First-principles data

r2SCAN predicts that TlGeVCl<sub>6</sub> [P312] has an elastic constant C44 of -1543 GPa and a largest spin moment on one atom of 2.076 μB.

PET-OMat-S (machine-learned potential) gives Pd<sub>2</sub>AuGa<sub>2</sub> [P4/mbm] an elastic constant C44 of 46.77 GPa, a Poisson's ratio (Hill average) of 0.381, a longitudinal speed of sound in a polycrystal of 3.916 km/s, a transverse speed of sound in a polycrystal of 1.717 km/s and an elastic Debye temperature of 229.5 K.

PET-MAD-S 1.6 (machine-learned potential) gives Sc4Ru2ZnGa [R-3m] an elastic constant C44 of 47.28 GPa, a Poisson's ratio (Hill average) of 0.295, a longitudinal speed of sound in a polycrystal of 5.254 km/s, a transverse speed of sound in a polycrystal of 2.833 km/s and an elastic Debye temperature of 364.0 K.

PET-OMat-S (machine-learned potential) predicts that Mg<sub>5</sub>Pt<sub>3</sub> [I4/mcm] has an elastic constant C44 of 2.39 GPa and a Poisson's ratio (Hill average) of 0.409.

PET-OMat-S (machine-learned potential) predicts that WFeIr<sub>2</sub> [I4/mmm] has an elastic constant C44 of 192.7 GPa, a Poisson's ratio (Hill average) of 0.219, a longitudinal speed of sound in a polycrystal of 4.682 km/s, a transverse speed of sound in a polycrystal of 2.808 km/s and an elastic Debye temperature of 383.2 K.

PBEsol gives Nb<sub>3</sub>Se<sub>12</sub>I [P4/mnc] an elastic constant C44 of 0.55 GPa and a Poisson's ratio (Hill average) of 0.353.

PET-MAD-S 1.6 (machine-learned potential) gives LaZnSi [I4<sub>1</sub>md] an elastic constant C44 of 34.14 GPa, a Poisson's ratio (Hill average) of 0.255, a longitudinal speed of sound in a polycrystal of 4.325 km/s, a transverse speed of sound in a polycrystal of 2.479 km/s and an elastic Debye temperature of 290.1 K.

PET-MAD-S 1.6 (machine-learned potential) gives Mg<sub>4</sub>CdTe<sub>5</sub> [R3m] an elastic constant C44 of 10.81 GPa, a Poisson's ratio (Hill average) of 0.348, a longitudinal speed of sound in a polycrystal of 3.547 km/s, a transverse speed of sound in a polycrystal of 1.713 km/s and an elastic Debye temperature of 176.9 K.

HSE06 predicts that Ag<sub>2</sub>HgBr<sub>4</sub> [I-4] has an elastic constant C44 of 5.48 GPa, a Poisson's ratio (Hill average) of 0.312, a longitudinal speed of sound in a polycrystal of 1.684 km/s, a transverse speed of sound in a polycrystal of 0.881 km/s and an elastic Debye temperature of 90.79 K.

SevenNet-0 (machine-learned potential) predicts that La<sub>2</sub>Pd<sub>6</sub>B [P-3m1] has an elastic constant C44 of 19.28 GPa, a Poisson's ratio (Hill average) of 0.399, a longitudinal speed of sound in a polycrystal of 3.727 km/s, a transverse speed of sound in a polycrystal of 1.528 km/s and an elastic Debye temperature of 196.2 K.

MACE-MPA-0 (machine-learned potential) predicts that In<sub>4</sub>Bi<sub>3</sub>SbS<sub>8</sub> [R-3m] has an elastic constant C44 of 8.13 GPa, a highest zone-centre vibration of the computed cell of 314.9 cm⁻¹, a Poisson's ratio (Hill average) of 0.371, a longitudinal speed of sound in a polycrystal of 4.005 km/s, a transverse speed of sound in a polycrystal of 1.812 km/s and an elastic Debye temperature of 205.6 K.

PET-OMat-S (machine-learned potential) gives Zr<sub>12</sub>PdIn<sub>3</sub> [P4/mmm] an elastic constant C44 of 31.49 GPa and a Poisson's ratio (Hill average) of 0.347.

EAM (force field) gives Au<sub>5</sub>Cu<sub>4</sub> [I4/mmm] an elastic constant C44 of 56.83 GPa, a Poisson's ratio (Hill average) of 0.388, a longitudinal speed of sound in a polycrystal of 3.493 km/s, a transverse speed of sound in a polycrystal of 1.496 km/s and an elastic Debye temperature of 204.9 K.

MACE-MPA-0 (machine-learned potential) gives CaTi2Ir2 [I4/mmm] an elastic constant C44 of 33.35 GPa, a Poisson's ratio (Hill average) of 0.362, a longitudinal speed of sound in a polycrystal of 4.298 km/s, a transverse speed of sound in a polycrystal of 1.996 km/s and an elastic Debye temperature of 248.1 K.

SevenNet-l3i5 (machine-learned potential) predicts that Rb<sub>3</sub>O<sub>4</sub>F [I4/mmm] has an elastic constant C44 of 7.98 GPa, a Poisson's ratio (Hill average) of 0.266, a longitudinal speed of sound in a polycrystal of 3.231 km/s, a transverse speed of sound in a polycrystal of 1.824 km/s and an elastic Debye temperature of 216.3 K.

PET-OMat-S (machine-learned potential) predicts that MoRu<sub>6</sub>Co<sub>3</sub> [P3m1] has an elastic constant C44 of 119.3 GPa and a Poisson's ratio (Hill average) of 0.268.

PET-MAD-S 1.6 (machine-learned potential) predicts that RuPt2Al4 [R-3m] has an elastic constant C44 of 74.40 GPa, a Poisson's ratio (Hill average) of 0.279, a longitudinal speed of sound in a polycrystal of 5.278 km/s, a transverse speed of sound in a polycrystal of 2.923 km/s and an elastic Debye temperature of 392.2 K.

PET-OMat-S (machine-learned potential) gives Ga<sub>3</sub>BN<sub>2</sub>P<sub>2</sub> [P3m1] an elastic constant C44 of 60.05 GPa, a Poisson's ratio (Hill average) of 0.241, a Vickers hardness (empirical estimate) of 11.29 GPa, a longitudinal speed of sound in a polycrystal of 6.888 km/s, a transverse speed of sound in a polycrystal of 4.026 km/s and an elastic Debye temperature of 552.3 K.

PBEsol predicts that PtPdCu2 [Fm-3m] has an elastic constant C44 of 110.1 GPa and a Poisson's ratio (Hill average) of 0.401.

MACE-MPA-0 (machine-learned potential) predicts that Pt<sub>2</sub>Ni<sub>3</sub>Cu [P4/mmm] has an elastic constant C44 of 112.9 GPa, a Poisson's ratio (Hill average) of 0.316, a longitudinal speed of sound in a polycrystal of 4.788 km/s, a transverse speed of sound in a polycrystal of 2.481 km/s and an elastic Debye temperature of 353.4 K.

PET-OMat-S (machine-learned potential) gives Ag<sub>3</sub>Cu [R-3m] an elastic constant C44 of 21.87 GPa, a Poisson's ratio (Hill average) of 0.382, a longitudinal speed of sound in a polycrystal of 3.611 km/s, a transverse speed of sound in a polycrystal of 1.579 km/s and an elastic Debye temperature of 208.8 K.

PET-MAD-S 1.6 (machine-learned potential) predicts that HfCu<sub>4</sub>Zn<sub>4</sub> [I4/mmm] (remark: doubtful: it relaxed to a cell whose proportions differ from the given one's by over 8%) has an elastic constant C44 of 68.27 GPa, a Poisson's ratio (Hill average) of 0.347, a longitudinal speed of sound in a polycrystal of 4.198 km/s, a transverse speed of sound in a polycrystal of 2.032 km/s and an elastic Debye temperature of 284.2 K.

MACE-MPA-0 (machine-learned potential) gives Ta4Nb3C7 [R-3m] an elastic constant C44 of 230.8 GPa and a Poisson's ratio (Hill average) of 0.267.

SevenNet-0 (machine-learned potential) predicts that BaMg2P2O8 [P-3] has an elastic constant C44 of 21.57 GPa, a Poisson's ratio (Hill average) of 0.335, a longitudinal speed of sound in a polycrystal of 5.652 km/s, a transverse speed of sound in a polycrystal of 2.816 km/s and an elastic Debye temperature of 375.1 K.